First-principles data

## (010)-oriented Mg₄O₅Zn surface (Immm, no. 71), 6.3 Å film
GGA-PBEsol results
surface energy: 0.97 J/m²

## (010)-oriented BiBrCdS₂ surface (C2/m, no. 12), 4.0 Å film
LDA results
remark: doubtful: it includes the strain energy of another functional's geometry
surface energy: 0.36 J/m²